We ran RPBE on Ni at the Σ5 (210)[001] symmetric tilt grain boundary in bcc Mo (one solute atom per 0.89 nm²) (remark: the same calculation in r2SCAN missed its lab check) and found that its energy change on moving the solute from a substitutional site in bulk Mo to the most stable segregation site is -1.37 eV.